First-principles data

WPb₂ (P6₂22) ((0001) in-plane biaxial strain of +2%, no out-of-plane cell relaxation) was studied in PET-MAD-S 1.6 (machine-learned potential), where its strain energy equals 11.67 meV per atom and its ⟨σ_∥⟩ (tension positive) equals 3.973 GPa.

rhombohedral Sb ((0001) in-plane biaxial strain of +1%, no out-of-plane cell relaxation) was studied in PET-MAD-S 1.6 (machine-learned potential), where its strain energy equals 1.988 meV per atom and its ⟨σ_∥⟩ (tension positive) equals 0.999 GPa.

Ti₄CrMoN₆ (C2/m) (uniaxial strain ε = +1.2% along [100]) was studied in CHGNet 0.3.0 (machine-learned potential), where its strain energy equals 0.474 meV per atom and its applied uniaxial stress (σ > 0 for tension) equals 1.337 GPa.

MnWCoNi (Fmmm) (-1.5% (001) biaxial strain) was studied in PET-OMAD-S (machine-learned potential), where its strain energy equals 9.330 meV per atom and its ⟨σ_∥⟩ (tension positive) equals -8.759 GPa.

ScInGa₂Al₂N₆ (Cm) (-0.5% (100) biaxial strain) was studied in MACE-MPA-0 (machine-learned potential), where its strain energy equals 0.510 meV per atom and its ⟨σ_∥⟩ (tension positive) equals -1.315 GPa.

CoNi₂Si₆ (P3̄m1) ((0001) in-plane biaxial strain of +1%, no out-of-plane cell relaxation) was studied in GFN1-xTB (tight binding), where its strain energy equals 2.555 meV per atom and its ⟨σ_∥⟩ (tension positive) equals 2.522 GPa.

Within PET-MAD-S 1.6 (machine-learned potential), KY₂AgO₄ (C2/m) ((010) in-plane biaxial strain of -2.4%, no out-of-plane cell relaxation) is found to have a strain energy of 12.76 meV per atom and a ⟨σ_∥⟩ (tension positive) of -5.900 GPa.

Within Tersoff (force field), orthorhombic tridymite (SiO2) (C2221) (-1.2% biaxial strain in the (001) plane) is found to have a strain energy of 1.986 meV per atom and a ⟨σ_∥⟩ (tension positive) of -1.693 GPa.

wurtzite ZnSe (P63mc) (+1.6% uniaxial strain along [0001], other dimensions held) was studied in DFT-LDA, where its strain energy equals 2.268 meV per atom and its applied uniaxial stress (σ > 0 for tension) equals 2.012 GPa.

Within RPBE, vacancy-ordered double perovskite K₂SnBr₆ (Fm3̄m) (-0.5% (110) biaxial strain) is found to have a strain energy of 0.125 meV per atom and a ⟨σ_∥⟩ (tension positive) of -0.114 GPa.

Within SevenNet-l3i5+D3(BJ) (machine-learned potential), AlTaO₄ (C2/m) (shear strain of +3% between the [010] and [001] directions) is found to have a strain energy of 2.153 meV per atom and a shearing stress of 1.932 GPa.

Within PET-OMat-S (machine-learned potential), NaLiNb₂O₆ (R3) ((112̄0) in-plane biaxial strain of +3%, no out-of-plane cell relaxation) is found to have a strain energy of 9.200 meV per atom and a ⟨σ_∥⟩ (tension positive) of 3.150 GPa.

ordered Ta₀.₅Nb₀.₅N (P6̄m2) (+4.5% axial strain along [112̄0] at fixed cross-section) was studied in PET-OMat-S (machine-learned potential), where its strain energy equals 38.44 meV per atom and its applied uniaxial stress (σ > 0 for tension) equals 23.66 GPa.

Cs₂Na₂Sb₂O₅ (Cm) (+1% (010) biaxial strain) was studied in GGA-PBE, where its strain energy equals 0.328 meV per atom and its ⟨σ_∥⟩ (tension positive) equals 0.321 GPa.

Within MACE-MPA-0+D3(BJ) (machine-learned potential), Sb₂Se₃ (Pnma) (+1.5% axial strain along [010] at fixed cross-section) is found to have a strain energy of 1.026 meV per atom and an applied uniaxial stress (σ > 0 for tension) of 0.788 GPa.

Within GGA-PBE, CuInC2O6 (R-3) (+0.75% biaxial strain in the (0001) plane) is found to have a strain energy of 0.492 meV per atom and a ⟨σ_∥⟩ (tension positive) of 1.254 GPa.